* amorphous indium gallium zinc oxide with an atomic ratio of In:Ga:Zn = 5:1:6, In atom (bonded to 5 O; 3.44 Å from the defect) at an O vacancy holding two H (charge +2; as one H on metal and a hydroxyl; the missing O was bonded to 4 Zn; nearest metals Zn at 1.9 Å, Zn at 1.9 Å, Zn at 2.0 Å, Zn at 2.0 Å and Ga at 3.6 Å): LAK on r2SCAN geometries (remark: such values missed their lab check, which had only other elements; a learned potential made the glass; the sign means little, as η is near 1) quadrupole coupling C_Q of ¹¹⁵In -131 MHz
* oxidative addition RhCl(CO)2(g) + HBr(g) → RhHBrCl(CO)2(g): ωB97M-V//ωB97X-D3(BJ) Eckart tunneling factor at the highest transition state (100 °C) 1, Eckart tunneling factor at the highest transition state (200 °C) 1, Eckart tunneling factor at the highest transition state (300 °C) 1, Eckart tunneling factor at the highest transition state (400 °C) 1
* TaN (tantalum mononitride) (P-62m, hexagonal), Os solute, rich limits set by the pure elements or spontaneous vacancies, ignoring other compounds: r2SCAN (remark: not checked against measurements; may not be converged with the cell's size; this route is in doubt) equilibrium activation energy of diffusion as an interstitial, from its most stable site (Ta-rich) 7.50 eV, equilibrium activation energy of diffusion as an interstitial, from its most stable site (N-rich) 10.20 eV
* gas-phase protolytic ligand exchange between Ga(CH3)3 and (CH3)2NNH2 forming Ga(CH3N(CH3)NH)(CH3)2 and CH4: transition-state theory with Eckart tunneling on ωB97M-V//ωB97X-D3(BJ) (remark: this method missed its lab check on rates) log10 of the rate constant in cm³ molecule⁻¹ s⁻¹ (100 °C, high-pressure limit) -23.0, log10 of the rate constant in cm³ molecule⁻¹ s⁻¹ (200 °C, high-pressure limit) -21.5, log10 of the rate constant in cm³ molecule⁻¹ s⁻¹ (300 °C, high-pressure limit) -20.4, log10 of the rate constant in cm³ molecule⁻¹ s⁻¹ (400 °C, high-pressure limit) -19.5
* amorphous indium gallium zinc oxide with an atomic ratio of In:Ga:Zn = 2:1:2, O atom (bonded to 1 In, 1 Ga and 2 Zn; 3.70 Å from the defect) at an O vacancy with one H 2.9 Å away (charge -1; as H on metal; the missing O was bonded to 2 Ga and 1 Zn; the metals nearest to the vacant site are In at 2.1 Å, In at 2.1 Å, Zn at 2.2 Å, Zn at 3.3 Å and Ga at 3.4 Å): r2SCAN (remark: not checked against measurements; a learned potential made the glass; it may ionize in a larger cell; metals trap two of the electrons, and in HSE06 such forms are almost never as stable as charge +1; includes a lasting rearrangement of the glass; without the cell's charged background, about 0.2 eV higher per unit of positive charge; with the core hole its sign may differ) initial-state O 1s binding-energy shift (relative to its element's mean in the defect-free film) 0.06 eV, initial-state O 1s binding-energy shift (relative to the same atom without the defect) -0.26 eV
* the reaction cyclo[C(CH2CH3)(SiI2)CHCHCHCH]* → (EtCp)* + SiI2* on Ni/Si-terminated NiSi(010) (axes b < a < c): optB88-vdW//rev-vdW-DF2 (remark: not checked against measurements) reaction energy (each species adsorbed separately) -0.44 eV
* OH-terminated 4H-SiC(0001) (one OH per surface Si atom), gain peak (mostly the antisymmetric C-H stretch of CH3 bonded to N; the 3rd highest in wavenumber of 3 such) in the infrared difference spectrum (after less before, reacting groups only, field normal to the surface, 20 cm-1 line width) of the step O-H* + Hf(NMe2)4 → O-Hf(NMe2)3* + HNMe2, 1.0 nm² cell: r2SCAN+rVV10 (remark: an idealized termination; the product may have lower forms) harmonic wavenumber 2959 cm-1
* amorphous SiO2 surface with OSiMe3 and OH densities of 2.1 and 2.1 nm⁻², respectively, O atom (in C5H8O2; bonded to C, and to Si of the surface; accepting an H bond from O) of reacted acetylacetone (enol) (turned into C6H11O2 (with CH3 from the slab, on Si)), coverage 0.69 per nm²: HSE06 ΔSCF on r2SCAN+rVV10 geometries (remark: its lab check passed, but had no case like this; one small patch, and a learned potential made the glass; the surface is metastable, as it has a lower form; other products may be lower) core-level O 1s binding energy (from the vacuum level of the adsorbate-free surface, calibrated to one measured line) 536.61 eV, core-level O 1s binding-energy shift (relative to the substrate's own line) -0.94 eV